Compound, Symmetry, System, Theory, Result
BaPt2As, "I-42d, #122", -2% uniaxial deformation along [110], r2SCAN, average transverse strain 0.813 %
RuCu2Al3, "P4/mmm, #123", -, HSE06, calculated Eg 0.00 eV